Simulation summary

Formula  Space group  System  Method  Result
PdAl<sub>4</sub>Si  I4<sub>1</sub>/amd, No. 141  (110) slab, 6.3 Å film  PET-MAD-S 1.6 (machine-learned potential)  surface energy σ 1.19 J/m²
tetragonal NdRh2Ge2  I4/mmm, #139  (100) surface, film thickness 4.1 Å  r2SCAN  electron work function 4.11 eV
B<sub>3</sub>P<sub>2</sub>Sb  Imm2, No. 44  Ga dopant on a B site (Ga<sub>B</sub>) (next to 3 P and 1 Sb), 1 in 27  HSE06  ΔE<sub>sub</sub> 1.18 eV
Cs<sub>2</sub>PbF<sub>2</sub>Cl<sub>2</sub>  I4/mmm, No. 139  (100) slab, 7.3 Å film  HSE06  calculated direct band gap 4.736 eV